Q: What does DFT (r2SCAN) give for a neutral copper-on-yttrium antisite defect in hexagonal Mg3Y3CuGe2 (P-62m) (27-atom cell, from the pure elements)?
A: The ΔEf is 2.93 eV.

Q: What does optB88-vdW give for neutral interstitial gallium in orthorhombic InGa7P2As6 (Cmm2) (32-atom cell, from the pure elements) (remark: doubtful: it includes the strain energy of another functional's geometry)?
A: The ΔEf is 3.42 eV.